Simulation summary

[PBEsol] ZrO2 [C2/m]: mean distance from the Zr site to its first shell of neighbours = 2.086 Å